Computed values

Compound & Space group & experiment & Method & Remark & Bulk modulus [GPa] \\
\hline
TiPdAu & I4mm & - & PET-OMAD-S (machine-learned potential) & - & 171 \\
Hf2Nb3Mo & Cmmm & - & GGA-PBEsol & - & 155 \\
MgSrCu2 & P63/mmc & - & GGA-PBEsol & - & 42 \\
ZnPdYGe$_{2}$ & I-4m2, #119 & - & GGA-PBEsol & - & 111 \\
BaSrCd4In2Ga2 & Amm2 & - & HSE & - & 43 \\
dreyerite (VBiO$_{4}$) & - & VBiO4 (C2/c): bulk modulus 150 GPa & GGA-PBEsol & - & 122 \\
Ag$_{2}$CaGeSi & I4mm, #107 & - & GGA-PBEsol & - & 84 \\
NbMoN & P4/nmm & - & MACE-MPA-0 (machine-learned potential) & - & 276 \\
Li$_{2}$SiSeS$_{2}$ & Cc, #9 & - & GGA-PBEsol & - & 35 \\
V$_{8}$MoNb$_{3}$ & P-4m2, #115 & - & GGA-PBEsol & - & 208 \\
CsKRbIrH6 & F-43m & - & PET-OMAD-S+D3(BJ) (machine-learned potential) & - & 29 \\
Pb$_{6}$Se$_{5}$ & C2/m, #12 & - & PET-OMat-S (machine-learned potential) & - & 31 \\
HgZnCd$_{2}$Te$_{4}$ & Pm, #6 & - & PET-OMat-S (machine-learned potential) & - & 36 \\
LaCdSi & P63/mmc & - & r²SCAN & - & 71 \\
RuLuNaH$_{6}$ & F-43m, #216 & - & GGA-PBEsol & - & 76 \\
Al$_{2}$ZnCuAu$_{2}$Sc$_{2}$ & P-4m2, #115 & - & GGA-PBEsol & - & 120 \\
Sc$_{3}$K$_{3}$Te$_{5}$Se & Cm, #8 & - & PET-OMat-S (machine-learned potential) & - & 31 \\
AlNb$_{2}$HfC$_{4}$ & Pmmm, #47 & - & PET-OMAD-S (machine-learned potential) & - & 258 \\
PtSi & C2/m, #12 & - & r²SCAN & - & 172 \\
K2LiIrCl6 & I4/m & - & HSE & - & 25 \\
NiCr$_{2}$In$_{3}$O$_{6}$ & C2/m, #12 & - & GGA-PBEsol & not the ground state & 148 \\
Ga3AlAs2Sb2 & P3m1 & - & DFT-LDA & - & 63 \\
HgCs$_{2}$F$_{5}$ & P4/mmm, #123 & - & GGA-PBEsol & - & 17 \\
Cu$_{2}$Te$_{2}$S & C2/m, #12 & - & GGA-PBEsol & - & 70 \\
TiCo$_{2}$Nb & Fm-3m, #225 & - & HSE & - & 167 \\
RuZrHf$_{2}$N$_{4}$ & P4mm, #99 & - & PET-OMat-S (machine-learned potential) & - & 242 \\
HgAu$_{2}$SiTe$_{4}$ & I-42m, #121 & - & PBEsol+U & - & 55 \\
PtSrBaGe & R3m, #160 & - & GGA-PBEsol & - & 22 \\
InZnHf$_{4}$N$_{2}$ & P-6m2, #187 & - & GGA-PBEsol & - & 156 \\
B2 CoAl & Pm-3m & bulk modulus 162 GPa (CsCl type) & r²SCAN & - & 200 \\
Ga$_{4}$BSb$_{5}$ & Imm2, #44 & - & GGA-PBEsol & - & 58 \\
AgCs$_{5}$Cl$_{4}$ & I4/mmm, #139 & - & GGA-PBEsol & - & 12 \\